An O atom (bonded to 3 In; 3.70 Å from the defect) at an O vacancy (charge 0; the missing O was bonded to 3 In; nearest metals In at 1.9 Å, In at 2.4 Å, In at 3.1 Å, In at 3.7 Å and In at 3.8 Å) in In2O3 in the amorphous state was studied in HSE06 on r2SCAN geometries (remark: such values missed their lab check; a learned potential made the glass; the structure isn't a minimum in HSE06; it may ionize in a larger cell; includes a lasting rearrangement of the glass), where its quadrupole coupling C_Q of ¹⁷O equals -4.89 MHz.

Pd hopping between interstitial positions in baddeleyite (ZrO2) (path: the lowest for long-range travel within one plane, charge 0) was studied in r2SCAN (remark: a rival form or path lies close; not checked against measurements), where its migration barrier at a hydrostatic volume change of -1.5% equals 2.543 eV, its migration barrier at a hydrostatic volume change of +1.5% equals 2.184 eV, its migration barrier at -2% biaxial strain in the (001) plane equals 2.520 eV, its migration barrier at +2% biaxial strain in the (001) plane equals 2.072 eV, its migration barrier at -1% strain under uniaxial stress along [100] equals 2.402 eV and its migration barrier at +1% strain under uniaxial stress along [100] equals 2.333 eV.

Within harmonic transition-state theory on RPBE//rev-vdW-DF2, the reaction Rh(acac)(cod)* + O* → Rh(CH3C(O)CHC(CH2)O)(cod)* + OH* on Rh(111) (acac: acetylacetonate, cod: 1,5-cyclooctadiene) is found to have a log10 of the forward rate constant in s⁻¹ (200 °C, per site at unit coverages) of 3.0, a log10 of the forward rate constant in s⁻¹ (300 °C, per site at unit coverages) of 4.7, a log10 of the forward rate constant in s⁻¹ (400 °C, per site at unit coverages) of 5.9 and a log10 of the backward rate constant in s⁻¹ (300 °C, per site at unit coverages) of 5.4.

RuO4 adsorbed on amorphous WO3, OH coverage 4.1 nm⁻² (native WOx model) (1.46 nm² of surface per supercell) was studied in transition-state theory on r2SCAN+rVV10 (remark: not checked against measurements; one patch of a glass that a learned potential made), where its Arrhenius activation energy of molecular desorption (250 °C) equals 0.57 eV, its log10 of the prefactor of molecular desorption in s⁻¹ (250 °C) equals 15.7, its log10 of the rate constant of molecular desorption in s⁻¹ (150 °C) equals 8.8, its log10 of the rate constant of molecular desorption in s⁻¹ (250 °C) equals 10.1, its log10 of the rate constant of molecular desorption in s⁻¹ (350 °C) equals 11.0 and its log10 of the rate constant of molecular desorption in s⁻¹ (450 °C) equals 11.6.

Within binary-encounter-Bethe (BEB) theory on Hartree-Fock orbitals with an ωB97M-V threshold, gaseous CoF(NH2) (name: amidofluorocobalt) (remark: not checked against measurements; Hartree-Fock's electronic state may differ from DFT's) is found to have a peak total electron-impact ionization cross section of 6.36 Å² and an electron energy at the peak of the ionization cross section of 104 eV.

a pair of neutral Fe and Mo atoms in vacuum (interaction energy as a fraction of the bare internuclear repulsion, lowest state identified) was studied in scalar-relativistic r2SCAN (remark: not checked against measurements), where its screening function (0.6 Å apart) equals 0.0373, its screening function (0.7 Å apart) equals 0.0235, its screening function (0.8 Å apart) equals 0.0148, its screening function (0.9 Å apart) equals 0.00952, its screening function (1 Å apart) equals 0.00616 and its screening function (1.1 Å apart) equals 0.00394.

Interstitial Zn (Zn(i)) in AlSb was studied in DD-RSH-CAM, where its distance from the Zn atom to its nearest neighbour, Sb (charge +2) equals 2.65 Å, its distance from the Zn atom to its nearest neighbour, Al (charge +1) equals 2.74 Å and its distance from the Zn atom to its nearest neighbour, Al (charge 0) equals 2.70 Å.

An O atom (bonded to 1 In, 2 Ga and 1 Zn at 1.96 to 2.29 Å) in InGaZnO4 in the amorphous state (defect-free quenched configuration #4) was studied in LAK on r2SCAN geometries (remark: such values missed their lab check; a learned potential made the glass; the sign means little, as η is near 1), where its quadrupole coupling C_Q of ¹⁷O equals -1.99 MHz.